Computed values

compound	space group	case	method	remark	result
Ba2Ti6O13	C2/m, no. 12	(100) face	r²SCAN	may be polar	surface energy per unit area 0.94 J m-2
Sc5Hf5Ge6	Amm2, no. 38	-	r²SCAN	38% if the elements aren't told apart	largest {hkl} Wulff area fraction 26.2 %
Zr2Se2S	C2/m, no. 12	-	r2SCAN+rVV10	-	computed band gap Eg 0.00 eV
SrGa4	I4/mmm, no. 139	-	r²SCAN	-	bulk modulus K 58 GPa
CeRhGe3	I4mm, no. 107	(112) face	r²SCAN	-	surface energy per unit area 1.09 J m-2
1:2 ordered perovskite barium magnesium tantalate	-	-	r2SCAN+rVV10	-	net magnetization 0.00 μ_B/atom
SrMnO3 (strontium manganite)	Pm-3m, no. 221	(211) face	r²SCAN	on (211), N next to Mn and Sr, H to O	r²SCAN co-adsorption energy of adjacent NH3 fragments -0.97 eV
wurtzite cadmium telluride	-	-	derived from HSE06, and from the study of doping limits (r2SCAN, against HSE06's band edges)	-	energy difference between the n-type and p-type doping limits 2.32 eV